DFT results

amorphous InGaZnO4 with 6.9 OH per nm², Hf atom (in C6H16HfN2; bonded to 2 N, and to 3 O of the surface) of the adsorbed product of the step O-H* + O-Hf(NEtMe)3* → (O)2Hf(NEtMe)2* + HNEtMe (earlier: Hf(NEtMe)4 binds at O-H and loses NEtMe as HNEtMe), coverage 0.86 per nm² | HSE06 ΔSCF on r2SCAN+rVV10 geometries (remark: its lab check passed, but had no case like this; one small patch, and a learned potential made the glass; the surface is metastable, as it has a lower form; its calibration, in a metal, may not carry over; the product may have lower forms; less sure for a transition metal in a compound) | Hf 4f7/2 core ionization energy (relative to the vacuum level of the surface with no adsorbate, calibrated using one experimental peak): 20.71 eV
monoclinic HfO$_2$(001) after amination, with bridge-bonded NH$_2$ at 3.8 nm⁻² and bridge-bonded OH at 3.8 nm⁻², surface Hf atom (bonded to 5 O and N, and to F of the adsorbate; 1.1 Å below the adsorbate-free surface's top heavy atom; Hf-O 2.08 to 2.32 Å, Hf-N 2.23 Å, Hf-adsorbate F 1.97 Å) beside reacted ClF3 (split into ClF (with no bond to the surface) and 2 × F (on Hf)), coverage = 0.95/nm2 | PBEsol ΔSCF on r2SCAN+rVV10 geometries (remark: its lab check passed, but had no case like this; the surface is metastable, as it has a lower form; its calibration, in a metal, may not carry over; other products may be lower; less sure for a transition metal in a compound) | Hf 4f7/2 core ionization energy (relative to the vacuum level of the surface with no adsorbate, calibrated using one experimental peak): 20.69 eV
adsorbate-free Ru(0001), Hf atom (bonded to H and 8 C, and to 4 Ru of the surface) of intact adsorbed HfCp2Me2, coverage = 0.99/nm2 | RPBE ΔSCF on r2SCAN+rVV10 geometries (remark: its lab check passed, but had no case like this; partly dissociated, with a bond stretched by over 18%; its calibration, in a metal, may not carry over; less sure for a transition metal in a compound) | Hf 4f7/2 BE (vs. E$_F$, one-point calibration to experiment): 15.28 eV
α-quartz SiO$_2$(10-10) with 7.6 vicinal OH/nm², Hf atom (bonded to 4 Cl, and to O of the surface) of intact adsorbed HfCl4, coverage = 0.76/nm2 | HSE06 ΔSCF on r2SCAN+rVV10 geometries (remark: its lab check passed, but had no case like this; its calibration, in a metal, may not carry over; less sure for a transition metal in a compound) | Hf 4f7/2 core ionization energy (relative to the vacuum level of the surface with no adsorbate, calibrated using one experimental peak): 23.31 eV
GaN(10-10) surface with every topmost Ga capped by one NH$_2$ and every topmost N by one H, Hf atom (bonded to 4 Cl, and to 2 N of the surface) of intact adsorbed HfCl4, coverage = 1.01/nm2 | HSE06 ΔSCF on r2SCAN+rVV10 geometries (remark: its lab check passed, but had no case like this; its calibration, in a metal, may not carry over; less sure for a transition metal in a compound) | Hf 4f7/2 core ionization energy (relative to the vacuum level of the surface with no adsorbate, calibrated using one experimental peak): 21.12 eV
β-Si3N4(0001) with 6.0 F and 6.0 NH per nm², Hf atom (bonded to 4 F, and to F of the surface) of intact adsorbed HfF4, coverage 0.67 per nm² | r2SCAN ΔSCF on r2SCAN+rVV10 geometries (remark: its lab check passed, but had no case like this; its calibration, in a metal, may not carry over; less sure for a transition metal in a compound) | Hf 4f7/2 core ionization energy (relative to the vacuum level of the surface with no adsorbate, calibrated using one experimental peak): 23.79 eV
bare Cu2O(111), Hf atom (bonded to 3 N and 5 C, and to O of the surface) of intact adsorbed HfCp(NMe2)3, coverage 0.81 per nm² | r2SCAN ΔSCF on r2SCAN+rVV10 geometries (remark: its lab check passed, but had no case like this; another termination may be more stable; the surface is metastable, as it has a lower form; partly dissociated, with a bond stretched by over 18%; its calibration, in a metal, may not carry over; less sure, as electrons probably drifted into a level that the hole pulls down; less sure for a transition metal in a compound) | Hf 4f7/2 core ionization energy (relative to the vacuum level of the surface with no adsorbate, calibrated using one experimental peak): 21.28 eV